* Ge₂C (space group P-1, triclinic): DFT-r2SCAN average volume per atom 19.4 Å³/atom
* La₃O₄ (space group P-31m, trigonal): DFT-r2SCAN average volume per atom 18.1 Å³/atom
* YIn(BO₃)₂ (space group R-3, rhombohedral): DFT-r2SCAN average volume per atom 11.2 Å³/atom
* BaZrNbSe₅ (space group P-1, triclinic): r2SCAN+rVV10 average volume per atom 26.2 Å³/atom